h-BN (space group P63/mmc), P on N's site
functional: DD-RSH-CAM
P–B nearest-neighbour bond length for charge +1: 1.81 Å
displacement of P from the lattice site in charge state +1: 0.91 Å
P–B nearest-neighbour bond length for charge 0: 1.81 Å
displacement of P from the lattice site in charge state 0: 0.88 Å
P–B nearest-neighbour bond length for charge -1: 1.84 Å
displacement of P from the lattice site in charge state -1: 1.11 Å